{"formula": "CuAcSe2", "sg": "#36", "xc": "DFT-r2SCAN", "ρ_calc [g/cm³]": 7.39, "decomposition energy ΔEd (compound minus competing phases) [meV/atom]": 23, "E_coh per atom [eV atom⁻¹]": 4.66}